Task: estimate the r2SCAN+rVV10 result for HgCd3As2Br2 in P2/m, monoclinic.
Answer: interband spacing to the next-higher band at the electron band edge 1.25 eV, smallest energy separation to the next band among states near the valence band maximum 0.19 eV, minimum eigenvalue of the hole effective-mass tensor 0.16 m₀, hole effective mass in the heaviest direction 2.82 m₀, abs(Ev↑ − Ev↓) 0.00 eV and energy separation to the next band at the valence band maximum 1.04 eV

Q: What does r2SCAN give for GaHf2(CN2)N3 in P-6m2?
A: The interband spacing to the next-higher band at the electron band edge is 1.31 eV, the smallest energy separation to the next band among states near the valence band maximum is 0.84 eV, the minimum eigenvalue of the hole effective-mass tensor is 1.51 m₀, the hole effective mass in the heaviest direction is 1.51 m₀, the abs(Ev↑ − Ev↓) is 0.00 eV and the energy separation to the next band at the valence band maximum is 0.97 eV.

Task: estimate the r2SCAN result for ZnV4S8 in F-43m, cubic.
Answer: interband spacing to the next-higher band at the electron band edge 0.00 eV, smallest energy separation to the next band among states near the valence band maximum 0.00 eV, minimum eigenvalue of the hole effective-mass tensor 4.48 m₀, hole effective mass in the heaviest direction 4.48 m₀, abs(Ev↑ − Ev↓) 0.05 eV and energy separation to the next band at the valence band maximum 0.00 eV

Task: estimate the r2SCAN+rVV10 result for Cd2AsBr in I-42d, tetragonal.
Answer: interband spacing to the next-higher band at the electron band edge 2.18 eV, smallest energy separation to the next band among states near the valence band maximum 0.00 eV, minimum eigenvalue of the hole effective-mass tensor 1.05 m₀, hole effective mass in the heaviest direction 1.06 m₀, abs(Ev↑ − Ev↓) 0.00 eV and energy separation to the next band at the valence band maximum 0.18 eV